Calculated properties

* zinc aluminum telluride in I-4: HSE calculated least direct gap 2.57 eV
* magnesium mercury zinc sulfide MgHgZn2S4 in I-4: HSE calculated least direct gap 2.59 eV, calculated band gap with spin-orbit coupling 2.57 eV, density 4.57 g/cm³, energy above competing phases 12 meV/atom